DFT results

* aluminum–iodine neutral-atom pair in isolation, lowest electronic state found, unrestricted calculation: scalar-relativistic r2SCAN net number of unpaired spins (0.25 Å apart) 0.00, net number of unpaired spins (0.3 Å apart) 0.00, net number of unpaired spins (0.35 Å apart) 0.00, net number of unpaired spins (0.4 Å apart) 2, net number of unpaired spins (0.45 Å apart) 4, net number of unpaired spins (0.5 Å apart) 2
* technetium–bismuth neutral-atom pair in isolation, lowest electronic state found, unrestricted calculation: scalar-relativistic CCSD(T) (remark: unlike r2SCAN's) net number of unpaired spins (2.4 Å apart) 2
* hydrogen–vanadium neutral-atom pair in isolation, lowest electronic state found, unrestricted calculation: scalar-relativistic MP2 (remark: unlike r2SCAN's) net number of unpaired spins (0.6 Å apart) 2
* hydrogen–potassium neutral-atom pair in isolation, lowest electronic state found, unrestricted calculation: scalar-relativistic CCSD(T) (remark: unlike r2SCAN's) net number of unpaired spins (0.2 Å apart) 0.00
* beryllium–phosphorus neutral-atom pair in isolation, lowest electronic state found, unrestricted calculation: scalar-relativistic r2SCAN net number of unpaired spins (0.7 Å apart) 1, net number of unpaired spins (0.8 Å apart) 1, net number of unpaired spins (0.9 Å apart) 1, net number of unpaired spins (1 Å apart) 1, net number of unpaired spins (1.1 Å apart) 1, net number of unpaired spins (1.2 Å apart) 1
* bromine–xenon neutral-atom pair in isolation, lowest electronic state found, unrestricted calculation: scalar-relativistic r2SCAN net number of unpaired spins (0.3 Å apart) 3, net number of unpaired spins (0.35 Å apart) 1, net number of unpaired spins (0.4 Å apart) 1, net number of unpaired spins (0.45 Å apart) 1, net number of unpaired spins (0.5 Å apart) 7, net number of unpaired spins (0.6 Å apart) 5
* an isolated pair of neutral Xe and Re atoms, lowest electronic state found, spin-unrestricted: scalar-relativistic MP2 (remark: unlike r2SCAN's) net number of unpaired spins (1.2 Å apart) 1, net number of unpaired spins (1.4 Å apart) 1
* an isolated pair of neutral P and Hg atoms, lowest electronic state found, spin-unrestricted: scalar-relativistic Hartree-Fock (remark: unlike r2SCAN's) net number of unpaired spins (2 Å apart) 3
* beryllium–indium neutral-atom pair in isolation, lowest electronic state found, unrestricted calculation: scalar-relativistic LDA (remark: unlike r2SCAN's) net number of unpaired spins (1.8 Å apart) 1
* silicon–strontium neutral-atom pair in isolation, lowest electronic state found, unrestricted calculation: scalar-relativistic CCSD(T) (remark: unlike r2SCAN's) net number of unpaired spins (0.7 Å apart) 0.00
* boron–chromium neutral-atom pair in isolation, lowest electronic state found, unrestricted calculation: scalar-relativistic LDA (remark: unlike r2SCAN's) net number of unpaired spins (0.6 Å apart) 1, net number of unpaired spins (1.2 Å apart) 1, net number of unpaired spins (1.3 Å apart) 1, net number of unpaired spins (1.6 Å apart) 3
* beryllium–platinum neutral-atom pair in isolation, lowest electronic state found, unrestricted calculation: scalar-relativistic MP2 (remark: unlike r2SCAN's) net number of unpaired spins (0.25 Å apart) 0.00